{"compound": "TaNiPt2", "space_group": "I4/mmm", "system": "element: Ta", "method": "r2SCAN+rVV10", "field gradient Vzz at Ta [10²¹ V/m²]": -7.86, "asymmetry η of the gradient at Ta": 0.00, "quadrupole coupling of ¹⁸¹Ta [MHz]": 602.78, "frequency of ¹⁸¹Ta's highest NQR line [MHz]": 129.17}